a-SiO2 with OH coverage of 4.1 nm⁻², Si atom (in a molecule with no bond to the surface; bonded to O and 3 C) of intact adsorbed SiMe3(OEt), coverage 0.69 per nm² | r²SCAN ΔSCF on r²SCAN+rVV10 geometries (remark: its lab check passed, but had no case like this; one small patch, and a learned potential made the glass; the surface is metastable, as it has a lower form) | BE(Si 2p3/2) relative to E_vac of the surface prior to adsorption (single-line experimental calibration) 106.11 eV | Si 2p3/2 relative binding energy (substrate line set to zero) -2.75 eV | Si 2p3/2 initial-state shift vs. the substrate line -2.46 eV | final-state (screening) contribution to the Si 2p3/2 binding energy shift from the substrate line -0.29 eV
H/Si(100)-(2×1) (1 ML, one H per dimer atom), surface Si atom (bonded to H and 2 Si, and to C of the adsorbate; 0.1 Å above the adsorbate-free surface's top heavy atom; one of 2 alike) beside reacted NiCp2 (inserted into a surface Si-Si bond), coverage 0.85 per nm² | HSE06 ΔSCF on r²SCAN+rVV10 geometries (remark: its lab check passed, but had no case like this; other products may be lower) | BE(Si 2p3/2) relative to E_vac of the surface prior to adsorption (single-line experimental calibration) 104.25 eV | Si 2p3/2 relative binding energy (substrate line set to zero) 0.34 eV
bare CoSi2(111) slab whose topmost trilayer is Si–Co–Si, surface Si atom (bonded to 3 Co and 3 Si, and to O of the adsorbate; 0.1 Å below the adsorbate-free surface's top heavy atom) beside reacted CF3COOH (split into OH (on Co and Si) and C2F3O (on Co and Si)), coverage 0.91 per nm² | PBEsol ΔSCF on r²SCAN+rVV10 geometries (remark: its lab check passed, but had no case like this; other products may be lower) | Si 2p3/2 core-electron binding energy (CEBE) from EF on a scale anchored to one measured line 99.89 eV | Si 2p3/2 relative binding energy (substrate line set to zero) 0.31 eV
bare NiSi(010), in the setting Pnma, whose b is the shortest axis, surface Si atom (bonded to 4 Ni and Si, and to C of the adsorbate; 0.2 Å above the adsorbate-free surface's top heavy atom) beside reacted CH2F2 (split into CH2F (on Si) and F (on Si)), coverage 0.89 per nm² | r²SCAN ΔSCF on r²SCAN+rVV10 geometries (remark: its lab check passed, but had no case like this; the thin slab distorts; the surface is metastable, as it has a lower form; other products may be lower) | Si 2p3/2 core-electron binding energy (CEBE) from EF on a scale anchored to one measured line 99.17 eV | Si 2p3/2 relative binding energy (substrate line set to zero) -0.40 eV | Si 2p3/2 initial-state shift vs. the substrate line -0.51 eV | final-state (screening) contribution to the Si 2p3/2 binding energy shift from the substrate line 0.11 eV